Computed values

A (11-21) slab of hexagonal InLaPt (P-62m, #189) was studied in RPBE, where its H adsorption energy (RPBE) equals -0.26 eV.

Within RPBE, a (111) slab of cubic Al4ThU (F-43m, #216) is found to have a H adsorption energy (RPBE) of -0.32 eV.

Within RPBE, the (001) surface of Pt3B (Cm) is found to have a H adsorption energy (RPBE) of -0.18 eV, a S adsorption energy (RPBE) of -0.66 eV and a DFT-RPBE ΔΔE_ads(H − S) of 0.48 eV.

Within RPBE, a (111) slab of CrB-type zirconium monosilicide is found to have a H adsorption energy (RPBE) of -0.15 eV, a N adsorption energy (RPBE) of -0.93 eV and a DFT-RPBE ΔΔE_ads(H − N) of 0.77 eV.

The (112) surface of SmGa2Al2 (I4/mmm) was studied in RPBE, where its H adsorption energy (RPBE) equals 0.19 eV, its N adsorption energy (RPBE) equals -0.54 eV and its DFT-RPBE ΔΔE_ads(H − N) equals 0.73 eV.

A (101) slab of rammelsbergite (nickel diarsenide) (Pnnm, #58) was studied in RPBE, where its H adsorption energy (RPBE) equals 0.19 eV.

Within RPBE, a (001) slab of tetragonal Ni2S2Tl (I4/mmm, #139) is found to have a H adsorption energy (RPBE) of 0.74 eV, a ΔE_ads(CO) at the RPBE level of -0.02 eV and a RPBE adsorption energy difference ΔE_H − ΔE_CO of 0.75 eV.

The (103) surface of ZrNi2Si2 (I4/mmm) was studied in RPBE, where its H adsorption energy (RPBE) equals -0.12 eV.

Within RPBE, a (100) slab of cubic thorium monoarsenide (ThAs) (Fm-3m, #225) is found to have a H adsorption energy (RPBE) of 0.27 eV, a ΔE_ads(CO) at the RPBE level of -0.46 eV and a RPBE adsorption energy difference ΔE_H − ΔE_CO of 0.74 eV.

A (013) slab of orthorhombic PtRhSb (Pnma, #62) was studied in RPBE, where its H adsorption energy (RPBE) equals -0.43 eV, its ΔE_ads(CH3) at the RPBE level equals 0.70 eV and its RPBE adsorption energy difference ΔE_H − ΔE_CH3 equals -1.12 eV.

Within RPBE, a (010) slab of orthorhombic HgNiTb (Cmcm, #63) (remark: relaxed again to a volume 11% larger than its try's) is found to have a H adsorption energy (RPBE) of 0.16 eV, a ΔE_ads(CH3) at the RPBE level of 1.27 eV and a RPBE adsorption energy difference ΔE_H − ΔE_CH3 of -1.11 eV.

A (011) slab of orthorhombic CrFeP2 (Pmc2_1, #26) was studied in RPBE, where its H adsorption energy (RPBE) equals -0.36 eV.